Simulation summary

CoSn2Si2 (P-4m2) by DFT-r2SCAN => E_form 0.12 eV per atom
MgPNS2 (P4_1) by r²SCAN+rVV10 => E_form -0.87 eV per atom
InMnCuO4 (P2/m) by r²SCAN+U => E_form -1.61 eV per atom
Rh2Mn2S5 (P3m1) by r²SCAN+rVV10 => E_form -0.81 eV per atom
Ca7LaCo8N8 (I-4m2) by DFT-r2SCAN => E_form -0.72 eV per atom
Ni2SrH6 (P6/mmm) by DFT-r2SCAN => E_form -0.34 eV per atom
SrCuF6 (P-1) by DFT-r2SCAN => E_form -2.43 eV per atom
IrOsTa (Cmmm) by DFT-r2SCAN => E_form -0.53 eV per atom
NdPd3H4 (I4/mmm) by r²SCAN+rVV10 => E_form -0.42 eV per atom
Fe4VSe5 (P21/m) by r²SCAN+rVV10 => E_form -0.47 eV per atom
Cu2O (Pn-3m), no spin by r²SCAN+rVV10 => E_form -0.49 eV per atom; vs observed: Cu2O (cubic, Pn-3m): formation enthalpy = -166.7 kJ/mol (298 K)
C (Fd-3m) by DFT-r2SCAN => E_form 0.11 eV per atom; vs observed: formation enthalpy = 1.9 kJ/mol (diamond)
fluorite-type Sn2Pt by DFT-r2SCAN => E_form -0.44 eV per atom
Nb4Gd3O3 (Cm) by DFT-r2SCAN => E_form -1.78 eV per atom
PtSrAs2O5 (Pnma) by DFT-r2SCAN => E_form -1.72 eV per atom
HfSi6 (Pmn2_1) by DFT-r2SCAN => E_form -0.01 eV per atom